compound; case; method; remark; spin magnetic moment in the +7 charge state [μB]
m-zirconium(IV) oxide; pair made of a F dopant on an O site and a C dopant on an O site (F_O–C_O); DFT-HSE06; C_O–F_O(+7) may not be converged; 0